According to r2SCAN, Mg2K2TeO6 (C2/m, No. 12) has a volume of 13.8 Å³/atom. According to r2SCAN+U, Au4Mn3O8 (P2/m, No. 10) has a volume of 12.2 Å³/atom. At the HSE06 level, Ca2GaSnN3 (P21/m) shows a volume of 15.3 Å³/atom. At the r2SCAN+U level, PdCoMgO3 (P3m1, No. 156) shows a volume of 10.0 Å³/atom. According to r2SCAN, Rh8Fe5Si3 (Pm-3m, No. 221) has a volume of 13.0 Å³/atom. According to r2SCANh, Cs9In5Si7O26 (P1) has a volume of 16.9 Å³/atom. At the r2SCAN level, CaNb16O40 (I4/mmm) shows a volume of 14.0 Å³/atom. At the r2SCAN+U+rVV10 level, titanium(IV) fluoride (P-421m, No. 113) shows a volume of 12.2 Å³/atom. According to r2SCAN, Hf2PdO5 (C2, No. 5) has a volume of 11.8 Å³/atom. At the r2SCAN level, Ti2CuN3 (R-3m, No. 166) (nonmagnetic calculation) shows a volume of 10.8 Å³/atom. According to r2SCAN+U, Fe17Cs13O32 (I-4, No. 82) has a volume of 18.4 Å³/atom. According to r2SCAN, LaTiCuSi (Cmcm) (no spin) has a volume of 20.4 Å³/atom. According to r2SCAN, Cu3O4 (P21/c) has a volume of 10.1 Å³/atom. At the r2SCAN level, Mo2NbN3 (Pmn21, No. 31) shows a volume of 10.3 Å³/atom. At the r2SCAN+U+rVV10 level, CrCoF7 (I4/m, No. 87) shows a volume of 11.9 Å³/atom. According to r2SCAN, BaSr2MoSe6 (I4/mcm) has a volume of 29.5 Å³/atom.